IrF4 (100) surface (space group No. 43), 11.7 Å film / HISS / maximum atom-resolved spin moment: 1.702 μ_B
CsKRb2Ca4As4 (space group No. 107) / DFT (PBEsol) / mean atomic volume: 34.2 Å3/atom
Ni10PbSiAs2 (space group No. 139) / vdW-DF / density of states N(E) averaged over approximately E_F ± 0.4 eV: 0.568 states/eV per atom
RuPt9Pd2 (space group P4/mmm), Cu substituting for Pt (site 1 of 4), 1 in 18 / PET-MAD-S 1.6 (machine-learned potential) / ΔE_sub: -0.36 eV
ScTiNi2 (110) surface (space group No. 123), 8.5 Å film / BEEF-vdW (remark: doubtful: it includes the strain energy of another functional's geometry) / surface energy per unit area: 1.44 J/m^2
AgCd2InS4 (space group Cm) / HSE06 hybrid DFT / theoretical max. energy gap near E_F: 1.267 eV / theoretical E_LUMO − E_HOMO: 1.267 eV
CaPt3B (space group No. 187), neutral hydrogen interstitial defect, 30-atom cell / r2SCAN meta-GGA / density of states N(E) averaged over approximately E_F ± 0.4 eV: 0.227 states/eV per atom
NaCl-type ScSe, carbon substitutional on selenium, 1 in 16 / SOGGA11 / ΔE_sub: 1.63 eV
CoIrGe2 (space group No. 4) / HSE06 hybrid DFT / theoretical bandgap energy: 0.00 eV
Tl2WCl4Br2 (001) surface (space group No. 12), 11.4 Å film / PET-OMat-S (machine-learned potential) / surface energy per unit area: 0.03 J/m^2
Sc5AsSe5 (space group No. 12) / r2SCAN meta-GGA / theoretical bandgap energy: 0.00 eV
Ba3Nb4O12 (space group No. 229), neutral hydrogen interstitial defect, 38-atom cell / HSE12 (remark: doubtful: the k-mesh, or the interpolation on it, may be too coarse) / density of states N(E) averaged over approximately E_F ± 0.4 eV: 0.166 states/eV per atom
BaPdGe (space group P213) / r2SCAN+D3(BJ) / density of states N(E) averaged over approximately E_F ± 0.4 eV: 0.312 states/eV per atom
Fe8Co2Si (100) surface (space group No. 12), 6.9 Å film / r2SCAN meta-GGA (remark: doubtful: it includes the strain energy of another functional's geometry) / surface energy per unit area: 2.81 J/m^2
Zr12Mn2CuAu (space group No. 65) / WC / density of states N(E) averaged over approximately E_F ± 0.4 eV: 1.094 states/eV per atom
MgGeAs2 (space group No. 122), cobalt substitutional on magnesium, 1 in 8 / DFT (PBEsol) / cell spin magnetic moment: 2.926 μ_B / maximum atom-resolved spin moment: 1.776 μ_B
SrAuAg (space group P-6m2), (11-20) surface, 7.1 Å film / HSE06 hybrid DFT / theoretical bandgap energy: 0.00 eV
Zr2PdAl (110) surface (space group No. 123), 10.6 Å film / r2SCAN meta-GGA / density of states N(E) averaged over approximately E_F ± 0.2 eV: 0.709 states/eV per atom
ScAl2Si (100) surface (space group No. 119), 9.7 Å film / r2SCAN meta-GGA / work function: 3.89 eV
Zr4AuGaN2 (space group No. 187), neutral gallium on the zirconium site (site 1 of 2), 32-atom cell / HSE12 / density of states N(E) averaged over approximately E_F ± 0.4 eV: 0.304 states/eV per atom
CaMg2S3 (010) surface (space group No. 71), 8.1 Å film / HSE06 hybrid DFT / theoretical minimum vertical band gap: 4.100 eV
Zr5RuCo4 (space group No. 123) / r2SCAN meta-GGA / density of states N(E) averaged over approximately E_F ± 0.2 eV: 0.517 states/eV per atom / spin polarisation near the Fermi level: 59.23 % / maximum atom-resolved spin moment: 1.482 μ_B
Ti4Nb2Mo, film with its surfaces parallel to the (001) planes, about 12 Å thick ({11-20} on the underlying hexagonal axes) / r2SCAN meta-GGA / work function: 3.91 eV
rock-salt InSb (space group Fm-3m) / DFT-LDA / density of states N(E) averaged over approximately E_F ± 0.4 eV: 0.607 states/eV per atom
Ta2W2S7Te (space group No. 1), niobium substitutional on tantalum (4-fold site), 1 in 4 / DFT-LDA (remark: doubtful: it includes the strain energy of another functional's geometry) / ΔE_sub: -0.06 eV
SrZrO3 (space group No. 62), carbon substitutional on oxygen (site 1 of 2), 1 in 24 / GAM / cell spin magnetic moment: 2.001 μ_B / maximum atom-resolved spin moment: 0.785 μ_B
Cd2HgSeTe2 (space group P3m1), neutral Cd vacancy (next to 4 Se), 36-atom cell / DFT-LDA (remark: doubtful: the moment doesn't fit the electron count, so bands are partly filled on this k-mesh) / theoretical E_LUMO − E_HOMO: 0.000 eV
Sr2Cu3O5 (space group No. 65), sulfur substitutional on oxygen (site 2 of 3), 1 in 20 / DFT (PBEsol) / ΔE_sub: 2.20 eV
In4GaAl2As7 (space group R3m), neutral Ga-on-In antisite (site 4 of 4), 42-atom cell, from the pure elements / HSE06 hybrid DFT (remark: doubtful: it includes the strain energy of another functional's geometry) / formation energy E_f: -0.26 eV
TaCuGa2 (space group No. 123), cadmium substitutional on gallium, 1 in 16 / HSE06 hybrid DFT / density of states N(E) averaged over approximately E_F ± 0.4 eV: 0.179 states/eV per atom
Lu2PbCl2 (space group No. 166) / r2SCAN+rVV10 / density of states N(E) averaged over approximately E_F ± 0.2 eV: 0.130 states/eV per atom
Sc3Rh4Ga (space group No. 166), neutral gallium vacancy, 32-atom cell / optPBE-vdW / density of states N(E) averaged over approximately E_F ± 0.4 eV: 0.332 states/eV per atom